formula  system  method  remark  result
hydroxylated (-111) surface of monoclinic HfO2 (2.3 terminal OH/nm², 2.3 bridging OH/nm², 2.3 H2O/nm²)  C atom (in C8H25N4Sn; bonded to 3 H and N; C-N 1.45 Å; one of 6 alike) of reacted Sn(NMe2)4 (turned into C8H25N4Sn (with H from the slab, on Hf and O)), coverage 0.76 per nm²  r2SCAN on r2SCAN+rVV10 geometries  other products may be lower  Bader effective charge of carbon in the ground state 0.40 e; Bader charge on C in the core-hole state, including the charge of the hole -0.75 e; increase in the adsorbate's Bader electron population with the core hole (an overestimate of the charge transfer) 0.10; range (max − min) of C 1s shifts over like atoms in the initial-state approximation 0.25 eV
adsorbate-free Cu (111) facet  C atom (in CH3Al; bonded to 3 H and Al) of the adsorbed product of the step AlMe2* → AlMe* + Me* (earlier: AlMe3 monomer dissociates at its bond to Me), coverage 1.14 per nm²  r2SCAN on r2SCAN+rVV10 geometries  the product may have lower forms; the hole is probably overscreened in this small cell  Bader charge on C in the core-hole state, including the charge of the hole -1.38 e; increase in the adsorbate's Bader electron population with the core hole (an overestimate of the charge transfer) 0.90
bare (0001) β-Si3N4  C atom (bonded to 3 H and C; C-C 1.53 Å) of intact adsorbed GaEt3, coverage 0.67 per nm²  r2SCAN on r2SCAN+rVV10 geometries  the surface is metastable, as it has a lower form; partly dissociated, with a bond stretched by over 18%; at best metastable, as a reacted form is lower  Bader effective charge of carbon in the ground state -0.01 e; Bader charge on C in the core-hole state, including the charge of the hole -1.10 e; increase in the adsorbate's Bader electron population with the core hole (an overestimate of the charge transfer) 0.16
α-cristobalite-type SiO2(101) with a surface OCH3 concentration of 4.9 × 10¹⁸ m⁻²  surface C atom (bonded to 3 H, and to O of the adsorbate; 0.7 Å above the adsorbate-free surface's top heavy atom) beside reacted H2O (split into CH4O (with CH3 from the slab, with no bond to the surface) and H (on O)), coverage 0.61 per nm²  r2SCAN on r2SCAN+rVV10 geometries  other products may be lower  Bader effective charge of carbon in the ground state 0.51 e; Bader charge on C in the core-hole state, including the charge of the hole -0.57 e